YPd2Al3 (#191) / r2SCAN / E_form -0.90 eV atom⁻¹
YP5 (P21/m) / r²SCAN with independent particles and G0W0's gap, where absorption reaches 1 per μm (remark: by direct transitions alone, 0.62 eV above the indirect gap) / photon energy at which the absorption coefficient reaches 1 μm⁻¹ 1.39 eV
rucklidgeite (PbBi2Te4) (#166) / r²SCAN+rVV10 / mean atomic volume 34.6 Å3/atom
YNi2Ge2 (#139) / r2SCAN / E_form -0.72 eV atom⁻¹
Ca3CTe (#221) / r2SCAN / E_form -0.70 eV atom⁻¹
NaMgAl(CN2)F4 (#62) / DD-r²SCANH / calculated E_gap 8.37 eV
Ta3O7F (#38) / r²SCAN, of the electrons alone, at long wavelengths / birefringence Δn 0.459 / index of refraction 2.113
CsTlSe (P3m1) / r²SCAN+rVV10 / magnetic moment per atom 0.00 μB/atom